Simulation summary

Calculations on Sr2Bi2O2Se3 (space group C2/m) with HSE06 yield a calculated minimum direct energy gap of 1.751 eV.
Calculations on Cd1 Se3 Zn2 (112̄0) (space group No. 156) (4.1 Å film) with PET-OMAD-S (machine-learned potential) yield an E_surf of 0.29 J m⁻².